DFT results

formula & space group & functional & result \\
\hline
Ca3ZrTa3N8 & R-3m & DFT (r2SCAN) & states at Fermi level with spin-orbit coupling 0.15 per eV per atom; cohesive energy with spin-orbit coupling 6.29 eV/atom \\
YRhF7 & P21/c & r²SCAN shifted to the HSE06 gap & refractive index at long wavelengths 1.69; electronic permittivity 2.86; refractive index at 589 nm 1.84; birefringence at long wavelengths 0.096; birefringence at 589 nm 0.266; onset of direct absorption at 1 per μm 2.35 eV \\
AuO$_{12}$Sc$_{6}$ & R$\bar{3}$ & DFT (r2SCAN) & volume 11.3 Å³ per atom \\
AgHf$_{4}$In & Cmmm & DFT (r2SCAN) & absorption of a small sphere in water (400 to 700 nm) 13 μm²/μm³; absorption of a small sphere in water (700 to 1350 nm) 5.1 μm²/μm³ \\